{"formula": "Ir(111)–α-cristobalite-structured SiO2(001) interface", "xc": "r2SCAN+rVV10 with HSE06 band edges", "electron barrier [eV]": 3.98}
{"formula": "Ti2AlN(0001) (P63/mmc) on a W(111) (Im-3m) substrate", "xc": "r2SCAN+rVV10", "work of separation [J/m²]": 4.61, "shortest distance across [Å]": 2.48, "contact potential [eV]": 0.623}
{"formula": "film of Al(100) (Fm-3m) on RuAl2(001) (Fddd)", "xc": "r2SCAN+rVV10 with HSE06 band edges", "remark": "this method failed a lab check: a barrier's change between two metals on one substrate", "electron barrier [eV]": 0.530, "hole barrier [eV]": 0.0636}
{"formula": "amorphous SiO2/HfO2 with an oxide layer of 75% Dy and 25% Bi", "xc": "DFT (r2SCAN)", "remark": "a learned potential made the glass", "threshold shift [V]": -0.392, "added thickness [Å]": 2.65, "energy per cation from its crystalline oxide [eV]": -0.156}